Calculated properties

- PRuY in P-62m: r²SCAN E_form -1.20 eV atom⁻¹